crystal, space group, system, method, result
Ta2C, P-3m1, "O migration by the interstitial mechanism, at the highest saddle for diffusion within the (001) plane, O next to 3 Ta and 1 C", DFT (r2SCAN), vibrational energy ħω of O in the fixed host (lower of two modes across the path) 81 meV; vibrational energy ħω of O in the fixed host (higher of two modes across the path) 89 meV
NV2, "P-31m, #162", "point defect O_i, a further low-energy defect structure, host N dislodged to an off-lattice position by O taking its site, 6 V and 1 N around the O atom, which lies 0.17 Å from the closest ideal N site", DFT (r2SCAN), vibrational energy ħω of O in the fixed host (lowest of three modes) 59 meV; vibrational energy ħω of O in the fixed host (middle of three modes) 59 meV; vibrational energy ħω of O in the fixed host (highest of three modes) 67 meV